Simulation summary

When amorphous 40.5ZrO2·15.6Al2O3·24.3TiO2·19.7SiO2 is calculated with r2SCAN+rVV10 (remark: a learned potential made the glass), the density is 4.007 g/cm³, the Young's modulus is 117.351 GPa, the mean coordination of the cations is 5.259, the mean bond length is 1.943 Å and the formation energy is -3.327 eV/atom.
We ran r²SCAN on amorphous Ga75Co25 alloy (remark: a learned potential made the glass) and found that its harmonic heat capacity (500 K) is 0.365 J/(g K) and its harmonic heat capacity (600 K) is 0.367 J/(g K).